Calculated properties

Ba₃ZnO₄ [R3m]; DD-r2SCANH with spin-orbit coupling; theoretical band gap 4.36 eV
KCu₂TaS₄ [Ama2]; DFT (r2SCAN); volume 23.7 Å³ per atom